DFT results

BaNiO2 [Cmcm, orthorhombic], Br at an interstitial site (Br_i); r²SCAN+U (remark: for that concentration alone); E$_{bind}$ (single Br interstitial): -1.18 eV
Hf11N12 [P-1], interstitial Br; r2SCAN; E$_{bind}$ (single Br interstitial): -4.95 eV; lattice volume expansion due to a single bromine interstitial: 14.2 Å3; change in total cell magnetisation on addition of one bromine atom: 0.00 μB